First-principles data

HgGeNP (P-6m2) / DFT (LDA) (remark: doubtful: it includes the strain energy of another functional's geometry) / formation energy from the elements 1.0 eV per atom